According to r2SCAN, Ta2CP [No. 194] has a volumetric mass density of 12.47 g/cm3, a decomposition energy (negative if stable) of 23 meV per atom, a cohesive energy of 7.56 eV/atom and a Fermi-level density of states of 0.29 per eV per atom.
At the PBEsol, at 300 K with vibrations level, LiTlI2 (lithium thallium iodide) [No. 140] shows a mean atomic volume at room temperature from the PBEsol functional with lattice vibrations of 33.06 Å³/atom.
According to r2SCAN, Ba2HfSi2O8 [No. 100] has an average volume per atom of 15.2 Å³/atom.
At the r2SCAN level, KZnP (potassium zinc phosphide) [No. 187] shows a ΔHf of -0.58 eV/atom.
According to r2SCAN, the Nb-V-Ga compound Nb2V3Ga [No. 194] has an average volume per atom of 15.0 Å³/atom.
According to r2SCAN, for the best-conducting or the mean polarisation, LiPtAl2 [Fm-3m] has an energy of the lowest-lying plasmon mode for the most conducting or the mean polarization of 2.28 eV.
According to DD-r2SCANH, lithium tetrathiophosphate (Li3PS4) [No. 31] has a DD-r²SCANH direct–fundamental gap difference Eg,dir − Eg of 0.00 eV.
According to r2SCAN+rVV10, Ca3SbI3 [No. 221] has an electron effective mass for density of states calculations of 1.09 m_e, an electron effective mass in the lightest direction of 0.45 m_e, a m*e along the heaviest axis of 0.45 m_e, a splitting between the lowest and next conduction bands at the conduction band minimum of 0.00 eV, a hole density-of-states effective mass of 0.91 m_e and a smallest principal effective mass of holes of 0.48 m_e.
According to a calculation of effective masses (r2SCAN on HSE06's structure, without spin-orbit coupling), PbGa2O4 (lead gallium oxide) [No. 40] has a smallest principal effective mass of holes of 1.33 m_e, a hole effective mass in the heaviest direction of 20.78 m_e, a vertical energy spacing from the valence band edge to the next band below of 0.50 eV, a closest approach in energy of the next band to the lowest conduction band in the vicinity of the CBM of 0.43 eV and a smallest separation ΔE_min to the next band for near-edge hole states of 0.21 eV.
According to r2SCAN, RbSc(SO4)2 [P-3] has a magnetic moment per atom of 0.00 μB/atom.
At the r2SCAN level, Y3SnC [Pm-3m] shows an average volume per atom of 23.3 Å³/atom.
At the r2SCAN level, CoPtO2 [R-3m] shows a flat-surface solar absorptance of 48 %, a localised surface plasmon Q factor (−ε1/ε2) for 633 nm light of 0.00, a R at 633 nm of 44 %, a daylight transmittance at a film thickness of 10 nm of 29 %, a difference in reflectivity between polarization directions at a wavelength of 633 nm of 13 points and an average interband ε2 from 800 to 2500 nm of 9.9.
According to r2SCAN, the Li-Cu-Al compound Li2CuAl [No. 216] has a volumetric mass density of 3.19 g/cm3, a decomposition energy (negative if stable) of 8 meV per atom, a cohesive energy of 2.83 eV/atom and a Fermi-level density of states of 0.31 per eV per atom.
According to r2SCAN, AsPSe3 [No. 143] has a volumetric mass density of 4.25 g/cm3, a decomposition energy (negative if stable) of 70 meV per atom and a cohesive energy of 2.81 eV/atom.
At the linear response in PBEsol level, SrGaSi (strontium gallium silicide) [No. 194] shows a total EPC strength of 1.52.
At the r2SCAN+rVV10, for the best-conducting or the mean polarisation level, Y4CI5 [C2/m] shows an energy of the lowest-lying plasmon mode for the most conducting or the mean polarization of 0.85 eV.